DFT results

Sc2S3 (space group C2/m) by HSE06 hybrid DFT -> magnetic moment 0.00 μB per atom
In₃Ir₄Sb₃Te₆ (space group No. 146) by r2SCAN meta-GGA -> formation energy -0.39 eV per atom